First-principles data

compound & case & functional & remark & result \\
\hline
the aqueous conversion of [Cd(C3H4N2)(H2O)5]²⁺ (octahedral, singlet, ligand bound by 1 ring N, protonated at ring N) to [Cd(C3H4N2)(H2O)6]²⁺ (pentagonal bipyramidal, singlet, ligand bound by 1 ring N, protonated at ring N) & balanced by liquid water; ligand, in any protonation state: pyrazole & ωB97M-V/SMD//B3LYP-D4 with 12 explicit outer waters and a learned potential's vibrations & not checked against measurements; unsure by about 10 kJ/mol & standard Gibbs energy change at 25 °C 14.0 kJ/mol \\
indium gallium oxide (amorphous, 3 In per 1 Ga) & O atom (bonded to 1 In and 2 Ga; 3.98 Å from the defect) at interstitial H (charge -1; as H on metal; nearest metals In at 1.8 Å, In at 1.9 Å, Ga at 2.8 Å, Ga at 3.0 Å and Ga at 3.7 Å) & HSE06 on r2SCAN geometries & such values missed their lab check; a learned potential made the glass; usually not the lowest form at this charge & C_Q (e²qQ/h) of ¹⁷O -5.25 MHz \\